Crystal	Theory	Electron density of states mass [m_e]	Effective density of conduction states at 300 K [per cm³]	Distance to the next conduction band of its spin [eV]	Distance to the conduction bottom of the other spin [eV]	Hole mass [m_e]	Hole density of states mass [m_e]
rruffite (Ca2Cu(AsO4)2·2H2O)	DFT (r2SCAN)	10	8e+20	0.00	2.04	16	9.2